## As6 Ga1 Hf4 Pb1 in I-42m, no. 121
PET-OMat-S (machine-learned potential) results
remark: without LO-TO splitting
highest phonon wavenumber at q = 0 (without LO–TO splitting): 245 cm⁻¹

## Au1 Bi1 S2 in R-3m, no. 166
r2SCAN results
electron effective mass: 0.26 m_e

## Mn1 Pt10 W1 in C2/m, no. 12
r2SCAN results
remark: not the ground state
computed E_gap: 0.0 eV

## YNi2Ga in P63/mmc
OFR2 results
V/N: 16 Å³/atom

## ordered Cd0.75Zn0.25S in Pmm2, no. 25
HSE06 results
computed E_gap: 2.3 eV

## Co2 In1 Ti1 in Fm-3m, no. 225
MS2 results
V/N: 14 Å³/atom

## As1 B2 K1 O6 in R-3, no. 148
TASK results
remark: doubtful
direction-averaged hole mass m_h (harmonic mean): 2.974 m_e

## Cu10 In1 Sn1 in C2/m, no. 12, (010)-plane biaxial strain: -1.6%
PBEsol results
remark: without LO-TO splitting
highest phonon wavenumber at q = 0 (without LO–TO splitting): 250 cm⁻¹